Computed values

LaMg2ScO5 (space group Cmcm) was studied in r²SCAN, where its volume equals 11.7 Å³ per atom.